| Compound | Symmetry | System | Theory | Remark | Result |
|---|---|---|---|---|---|
| m-hafnium(IV) oxide | - | oxygen-site selenium (Se_O), 4-fold Hf-coordinated O site, mean distance 2.20 Å, total magnetic moment 0 μB for q = +4 and 1 μB for q = +3, metastable configuration for q = +3 | DD-r²SCAN | it has rearranged away from the named sites; one charge is never the lowest (negative U); an unsure charge correction; the host also self-traps holes; such values missed their lab check | vertical emission energy if radiative (hole capture at charge +3) 0.76 eV; vertical photoionization energy (hole release from charge +4) 5.08 eV |
| β-gallium sesquioxide | #12 | oxygen-site tellurium (Te_O), on O bonded to 3 Ga at 1.91 Å on average, magnetization 0 μB per cell at charge +2 and 1 μB per cell at charge +1 | HISS | a lower electronic state was found; one charge is never the lowest (negative U); the host also self-traps holes; such values missed their lab check | vertical emission energy if radiative (hole capture at charge +1) 0.85 eV; vertical photoionization energy (hole release from charge +2) 4.99 eV |
| 4H-carborundum | - | tantalum in an interstitial position (Ta_i), net magnetization 1 μB (q = +2), 0 μB (q = +1) | HSE06 hybrid DFT | such energies were too low in their lab check | vertical emission energy if radiative (electron capture at charge +2) 1.14 eV; vertical photoionization energy (electron release from charge +1) 1.78 eV; vertical emission energy if radiative (hole capture at charge +1) 1.36 eV; vertical photoionization energy (hole release from charge +2) 2.01 eV |
| alpha-quartz SiO2 | P3221 | Os on Si's site, net spin 3 μB at charge -1 and 2 μB at charge -2, in a metastable form at charge -2 | DD-r²SCAN | such values missed their lab check | vertical emission energy if radiative (electron capture at charge -1) 0.26 eV; vertical photoionization energy (electron release from charge -2) 2.44 eV; vertical emission energy if radiative (hole capture at charge -2) 8.14 eV; vertical photoionization energy (hole release from charge -1) 10.32 eV |
| wurtzite gallium mononitride | #186 | gallium-site tin paired with a gallium vacancy defect (Sn_Ga–Vac_Ga), net magnetization 3 μB (q = +1), 2 μB (q = 0) | HSE06 hybrid DFT | the spin is unsure; such energies were too low in their lab check | vertical emission energy if radiative (electron capture at charge +1) 1.75 eV; vertical photoionization energy (electron release from charge 0) 2.92 eV; vertical emission energy if radiative (hole capture at charge 0) 0.29 eV; vertical photoionization energy (hole release from charge +1) 1.46 eV |
| diamond cubic Si | Fd-3m | Pt on Si's site, net spin 0 μB at charge 0 and 1 μB at charge -1 | DD-r²SCAN | the spin is unsure; such values missed their lab check | vertical emission energy if radiative (electron capture at charge 0) 0.15 eV; vertical photoionization energy (electron release from charge -1) 0.42 eV; vertical emission energy if radiative (hole capture at charge -1) 0.73 eV; vertical photoionization energy (hole release from charge 0) 1.00 eV |
| C | Fd-3m | interstitial H, net spin 1 μB at charge 0 and 0 μB at charge -1 | DD-r²SCAN | such values missed their lab check | vertical emission energy if radiative (electron capture at charge 0) 1.35 eV; vertical photoionization energy (electron release from charge -1) 1.58 eV; vertical emission energy if radiative (hole capture at charge -1) 4.00 eV; vertical photoionization energy (hole release from charge 0) 4.24 eV |
| β-trisilicon tetranitride | #176 | silicon-site germanium paired with a nitrogen vacancy defect (Ge_Si–Vac_N), on N bonded to 3 Si at 1.73 Å on average, magnetization 0 μB per cell at charge +3 and 1 μB per cell at charge +2 | HSE06 hybrid DFT | one charge is never the lowest (negative U); such energies were too low in their lab check | vertical emission energy if radiative (electron capture at charge +3) 2.89 eV; vertical photoionization energy (hole release from charge +3) 2.87 eV |
| alpha-Al2O3 | R-3c | interstitial Ru, net spin 2 μB at charge +4 and 1 μB at charge +3 | DD-r²SCAN | the same atoms are lower as another defect; it has rearranged away from the named sites; an unsure charge correction; such values missed their lab check | vertical emission energy if radiative (electron capture at charge +4) 7.09 eV; vertical photoionization energy (electron release from charge +3) 9.33 eV; vertical emission energy if radiative (hole capture at charge +3) 0.82 eV; vertical photoionization energy (hole release from charge +4) 3.06 eV |